First-principles data

Task: estimate the r²SCAN result for orthorhombic NiPd$_{6}$Al (Cmmm).
Answer: maximum spin moment within an atomic sphere 1.20 μB